Computed values

HISS predicts that an interstitial O2 molecule in amorphous InGaZnO4 (cooled at 3 K/ps) (at a site beside a void where it rests at charge 0 as a triplet O2 molecule, with O bonded to no metal, and O bonded to no metal, Fermi level at the conduction band minimum, against O2 gas) (remark: a learned potential made the glass; not checked against measurements, and a related check on crystals missed; without dispersion; one site in one model) has a formation energy in charge state 0 of 1.11 eV, a formation energy in charge state -1 of 0.31 eV and a formation energy in charge state -2 of -0.88 eV.
optB88-vdW//rev-vdW-DF2 gives Al(CH3CH(CH2)CH3)(CH2CHCH2) adsorbed on Al/Co-terminated CoAl(110) (remark: the same calculation in rev-vdW-DF2 missed its lab check) a formation energy relative to Al(s), CH4(g) and H2(g) of 3.01 eV.
rev-vdW-DF2 predicts that hydrogen adatom on CO-precovered ruthenium (0001) (3.8 × 10¹⁴ CO per cm²) (lateral cell area: 1.59 nm²) (remark: this method missed its lab check on clean surfaces) has a formation energy referenced to gas-phase H2 of -0.56 eV.
r2SCAN predicts that F on O's site in amorphous In-Ga-Zn oxide (In:Ga:Zn = 1:3:2) (at an O site originally bonded to Ga at 1.87 Å, In at 2.07 Å, In at 2.07 Å, Fermi level at the conduction band minimum, against ½F2 and ½O2) (remark: a learned potential made the glass; not checked against measurements; one site in one model) has a formation energy in charge state +1 of -0.83 eV.